Simulation summary

fluorinated monoclinic HfO₂(-111) surface (18.3 F/nm²), surface Hf atom (bonded to 4 F and 4 O; 2.2 Å below the adsorbate-free surface's top heavy atom) beside intact adsorbed HCOOH, surface coverage 0.76 nm⁻² / r²SCAN ΔSCF on r²SCAN+rVV10 geometries (remark: its lab check passed, but had no case like this; the surface is metastable, as it has a lower form; its calibration, in a metal, may not carry over; a bond of the surface opens; less sure for a transition metal in a compound) / Hf 4f7/2 XPS peak position on a binding-energy scale zeroed at the adsorbate-free surface's vacuum level and calibrated with one measured line 24.76 eV
tBuCOOH adsorbed on α-cristobalite SiO2(101) with 4.9 single silanols per nm², adsorbed without dissociation, 0.61/nm² / RPBE-D3//r²SCAN+rVV10 (remark: the same calculation in r2SCAN+rVV10 missed its lab check) / E_ad (negative values indicate attraction to the surface) -0.88 eV
bare monoclinic ZrO2(-111), Si atom (in ClH2Si; bonded to 2 H and Cl, and to O of the surface) of reacted SiH2Cl2 (split into ClH2Si (on O and Zr) and Cl (on Zr)), coverage 0.75 per nm² / r²SCAN on r²SCAN+rVV10 geometries (remark: other products may be lower) / Bader charge on Si in the ground state 2.83 e / net Bader charge of the core-ionized silicon atom, core-hole charge included 2.28 e / screening electrons gained by the adsorbate with the core hole (Bader count, which overstates charge transfer) 0.32
aqueous reaction HF + H9N3O2Si3 (SMILES O[Si]1(O)N[SiH2]N[SiH2]N1) → SiF(OH)2(NHSiH2NHSiH2NH2), un-ionized molecules at 1 M in pure water, without explicit solvation / LC-ωPBE-D3(BJ)/SMD//B3LYP-D4 (remark: checked against only a few measurements; the continuum hydrates HF too weakly) / Gibbs free energy change for the reaction at 25 °C -65.5 kJ mol⁻¹
zinc-blende Ge₀.₅Si₀.₅, Nb_Ge, 1×10²⁰ cm⁻³ of off-center niobium in the +1 charge state, ordered host model, no scattering by free electrons or holes / HSE06 (partly with r²SCAN force constants) + T-matrix and Boltzmann transport (remark: the same calculation in r2SCAN missed its lab check on dopants that give free carriers; from a small supercell, whose images affect the defect strongly; the real, disordered material conducts heat much less well) / κ_lat at 300 K with the defects modeled as pure mass disorder 117 W m⁻¹ K⁻¹ / LTC at 300 K with the defect modelled solely by changes in interatomic force constants 48.8 W m⁻¹ K⁻¹
CHC* → CH* + C* on I-precovered Rh(111) (4.0 I/nm²), A = 1.01 nm² / harmonic transition-state theory on r²SCAN+rVV10//rev-vdW-DF2 (remark: the same calculation in rev-vdW-DF2 missed its lab check on clean surfaces' barriers; the saddle has no imaginary mode on a rigid slab; the barrier may be too low, as DFT didn't follow the whole path; the slab's lower magnetic state isn't used) / base-10 logarithm of the forward reaction rate constant in s⁻¹ at 200 °C 5.3 / base-10 logarithm of the forward reaction rate constant in s⁻¹ at 300 °C 6.7 / base-10 logarithm of the forward reaction rate constant in s⁻¹ at 400 °C 7.6 / log10 of the reverse rate coefficient in s⁻¹ per surface site at 300 °C, for unit coverages of the reacting species 2.1
splitting of Si(OH)₃-OH at its Si-O bond by HF with water as the solvent, plus 3 explicit H2O, etchant conc. 1 M, proceeding associatively / LC-ωPBE-D3(BJ)/SMD//B3LYP-D4 (remark: this method missed its lab check) / Gibbs free energy barrier at 25 °C (largest rise from the reactants or any preceding minimum) 68.7 kJ mol⁻¹ / per-bond log10 TST rate (rate in s⁻¹) for 1 M etchant at T = 25 °C 0.8
Mo(110) with Cu in a quarter of its top layer / RPBE (remark: the added element's arrangement is assumed) / E_vac − E_F 4.25 eV
Cu in Fm-3m, cubic, cleavage through a sheet of Se on Cu sites in the (111) plane, Se coverage 4.52 atoms nm⁻² or 1 per 4 primitive 1×1 cells, no net cell charge, cleavage through a 2.06 Å interlayer gap / RPBE on rescaled r²SCAN geometries (remark: not checked against measurements) / energy per unit cross-sectional area to cleave into two relaxed surfaces 1.183 J m-2
gas-phase electron-impact dissociative ionization CrO₂F + e⁻ → F⁺ + CrO₂ + 2e⁻ / ωB97M-V//ωB97X-D3(BJ) (remark: not checked against measurements; the double hybrid and the other functionals disagree) / minimum energy thermochemically required for the reaction at 0 K 22.21 eV
amorphous-phase In₂O₃, O atom (bonded to 4 In; 3.95 Å from the defect) at an O vacancy holding one H (charge +1; as H on metal; the missing O was bonded to 4 In; nearest metals In at 2.0 Å, In at 2.5 Å, In at 2.6 Å, In at 3.0 Å and In at 3.7 Å) / r2SCAN (remark: not checked against measurements; a learned potential made the glass; without the cell's charged background, about 0.2 eV higher per unit of positive charge; with the core hole its sign may differ) / initial-state ΔBE(O 1s) vs. the O mean in the defect-free film 1.17 eV / O 1s BE shift (initial state only, same atom, defective minus pristine) 0.29 eV
amorphous InGaZnO₄ with an O vacancy, structure 5, 168 atoms per cell / HSE06 (remark: a learned potential made the glass; not checked against measurements; the RPA puts such levels lower in energy; corrected for the glass's own relaxation) / depth of the thermodynamic transition level ε(+2/0) below the CBM, using the most stable site for each charge -0.17 eV
adsorbate-free (111) surface of CoSi₂ with Si/Co/Si as its top three atomic layers, O atom (in C5MoO5; bonded to C; one of 5 alike) of reacted Mo(CO)6 (split into C5MoO5 (on Co and Si) and CO (on Co)), surface coverage 0.91 nm⁻² / PBEsol ΔSCF on r²SCAN+rVV10 geometries (remark: not checked against measurements; other products may be lower; a charge-transfer final state, so the main line may lie higher) / shift in oxygen 1s binding energy, referred to the vacuum level by adding the adsorbate-free surface's work function, from that of oxygen bonded to carbon in molybdenum hexacarbonyl vapor -2.04 eV
TiF₄/SiH₂I₂ thermal ALD process for TiSi₂ on Si-terminated TiSi₂(111) (C54 phase), doses: 10 Pa for 2 s then 100 Pa for 10 s, with 5 s purges / a mean-field microkinetic model on optB88-vdW//rev-vdW-DF2 (worse than guessing on published processes) (remark: this model missed its lab check; some by-products' volatility is assumed; saturation is unsure, as dense layers rebuild the surface; no growth of TiSi2; that may be false, as this functional puts deposition too far uphill; the amount may depend on the film's assumed reach) / net GPC (Si, 300 °C) 0.075 atoms/nm² / net GPC (Ti, 300 °C) 0.038 atoms/nm² / net GPC (Si, 400 °C) -0.21 atoms/nm² / net GPC (Ti, 400 °C) -0.11 atoms/nm²
an extra Al atom in amorphous W36Si14N50, relaxed from the largest voids, mean over sites / r2SCAN (remark: not checked against measurements; a learned potential made the glass; the glass settled further at some sites) / E_sol (ref. bulk Al) -1.26 eV
wurtzite AlN with Ca on 8.33% of the cation sites and Hf on 8.33% of the cation sites, stress-free, one quasi-random Al40Ca4Hf4N48 cell, single domain / r²SCAN+rVV10 (remark: not checked against measurements) / piezoelectric stress coefficient e33 1.73 C m⁻² / piezoelectric stress coefficient e31 -0.65 C m⁻² / piezoelectric stress coefficient e15 -0.35 C m⁻² / e31,f piezoelectric coefficient of a substrate-clamped film -1.35 C m⁻²
wurtzite Al0.83Sc0.17N with Lu on 16.7% of the cation sites, stress-free, one quasi-random Al32Sc8Lu8N48 cell, uniform polarization reversal through the layered hexagonal structure / r²SCAN+rVV10 / V/N_cation at the transition state 22.58 Å³ / saddle-point c/a ratio 1.264 / calculated band gap (at the transition state) 1.97 eV
symmetric [1-10] tilt grain boundary on the (112) plane of C11b MoSi₂ containing Ni in place of Si, GB solute coverage = 1.22 atoms nm⁻² / r2SCAN / shortest Ni–Si interatomic distance 2.16 Å / shortest Ni–Mo interatomic distance 2.55 Å / Bader partial charge on the Ni solute -0.76 e / grain boundary expansion relative to the clean boundary, measured along the boundary normal -0.04 Å
vitreous HfSiO₄, one Ne atom, most stable site in a single supercell, center 3.04 Å from the nearest unperturbed host atom, shortest guest–host distance d(Ne–O) = 3.05 Å, static / r²SCAN+rVV10 (remark: a learned potential made the glass) / highest harmonic frequency of the guest (host atoms fixed) 60 1/cm / rigid-host harmonic frequency ω of guest mode 2 (in descending order of frequency) 60 1/cm
La₃Sn₅ in Cmcm, orthorhombic, r2SCAN-relaxed structure, b < a < c / HSE06 / ballistic-limit conductance per cross-sectional area, current crossing the (001) plane 0.302 ×10¹⁵ S/m² / ballistic-limit conductance per cross-sectional area, current crossing the (100) plane 0.248 ×10¹⁵ S/m² / ballistic-limit conductance per cross-sectional area, current crossing the (010) plane 0.245 ×10¹⁵ S/m² / ballistic-limit conductance per cross-sectional area, current crossing the (110) plane 0.248 ×10¹⁵ S/m² / ballistic-limit conductance per cross-sectional area, current crossing the (101) plane 0.283 ×10¹⁵ S/m² / ballistic-limit conductance per cross-sectional area, current crossing the (011) plane 0.275 ×10¹⁵ S/m²
Ir in place of one W atom 2.2 Å below the W(110) surface / rev-vdW-DF2 (remark: this method missed its lab check on pure metals) / Ir-for-W substitution energy vs. solid iridium and tungsten 0.71 eV / impurity segregation energy, E(this site) − E(same site type 4.4 Å deep) 0.01 eV
rock-salt MgO with 4 Be for Mg in 16 formula units, one quasi-random cell, stress-free, space group P1 / r²SCAN+rVV10 (remark: not checked against measurements) / Mg effective coordination number 5.8 / greatest distance of any Mg atom from its ideal site 0.25 Å / greatest distance of any O atom from its ideal site 0.30 Å
amorphous Al2O3 with 7.2 OH per nm², reaction benzaldehyde → benzaldehyde* (bound by its C and its O), 1.11 nm² cell, gas at 10 Pa / transition-state theory on rev-vdW-DF2//r²SCAN+rVV10 (remark: this method missed its lab check on sticking probabilities; one patch of a glass that a learned potential made; the slab has a lower form; with estimated vibrations) / log10 of the rate constant from the adsorbed state in s⁻¹ at 250 °C 1.1
the gas-phase dissociation AlFI → AlI + F / ωB97M-V//ωB97X-D3(BJ) (remark: not checked against measurements) / bond cleavage energy at 0 K 4.53 eV
gas-phase dissociative electron attachment e⁻ + Ta(O)Me2 → Ta(O)Me + CH3⁻ / PBE0-D3(BJ)//ωB97X-D3(BJ) (remark: not checked against measurements) / minimum energy thermochemically required for the reaction at 0 K 3.43 eV
hydrogenated amorphous silicon carbonitride (SiCN:H) with 39% H (modelled as Si36N22C28H54), reaction Si-N + H2S → Si-SH + H-N of one molecule with one Si-N bond, at one 1.77 Å bond picked for a low transition state, with the attacked Si bonded to 2 N and 2 C, and the leaving N to 1 H and 2 Si at angles of 116° and 118° to the bond, at the transition state / r²SCAN+rVV10 (remark: the glass is a bond-switching model; the highest of 2 saddles; the attacked bond doesn't fully break; a higher saddle may lie on the way) / net charge on the attacked Si by Bader partitioning 2.80 e / QTAIM charge of the leaving N atom -1.73 e / q_Bader(S of the molecule) -0.60 e / Bader charge of the transferred hydrogen 0.48 e
SiO₂ on Si(001), Si dangling bond (backed by three Si, a model of the Pb1 centre) with added O near the interface, distance from interface 2 into the Si: 0.7 Å / r2SCAN (remark: one site in one model; a lower structure may be missing; the passivant also bonds to other atoms; the defect moves or rebonds away from this site; a nearby site is lower; the same calculation in HSE06 missed its lab check) / ε(0/-1) − E_VBM, Si 0.02 eV
gas-phase reaction Hf(OiPr)4 + H2O → Hf(OH)(OiPr)3 + iPrOH / transition-state theory on r²SCAN-D4//PBE0-D3(BJ) (remark: not checked against measurements; the saddle lies below the separated products; the reactants first form a complex; the barrier from the reactants' complex may be much higher) / log10 of the reaction frequency per molecule (s⁻¹) in 100 Pa of co-reactant at 200 °C 2.4 / log10 of the reaction frequency per molecule (s⁻¹) in 100 Pa of co-reactant at 300 °C 2.0 / log10 of the reaction frequency per molecule (s⁻¹) in 100 Pa of co-reactant at 400 °C 1.8
amorphous In-Zn oxide (In:Zn = 1:3), O atom (bonded to 1 In and 3 Zn; 3.78 Å from the defect) at interstitial H (charge -1; as a hydroxyl; nearest metals Zn at 2.0 Å, Zn at 2.2 Å, Zn at 2.6 Å, In at 2.6 Å and Zn at 2.7 Å) / r2SCAN (remark: such values missed their lab check; a learned potential made the glass; it may ionize in a larger cell; metals trap two of the electrons, and in HSE06 such forms are almost never as stable as charge +1) / NQCC C_Q for ¹⁷O 2.55 MHz / quadrupolar asymmetry parameter η_Q 0.39
InAs in F-43m, cubic, antiphase boundary on (110), with a lateral rigid-body shift off the ideal structure, periodically repeated every 30 Å / r2SCAN (remark: not checked against measurements; a shift away from the gap comes only from the repetition; the bands overlap) / calculated narrowing of the energy gap E_g 0.089 eV / valence band maximum relative to that of the perfect crystal 0.283 eV / CBM shift relative to the perfect crystal 0.195 eV
Mo₃Al in Pm-3n, cubic, (210) face, outer planes as cut: Mo/Al/Mo/AlMo4 at depths of 0.0/0.6/1.1/1.7 Å / RPBE//rev-vdW-DF2 (remark: not checked against measurements) / E_vac − E_F 3.77 eV
gaseous MgF⁻, anion of: magnesium monofluoride / ωB97M-V//ωB97X-D3(BJ) / 2S+1 (ground state) 1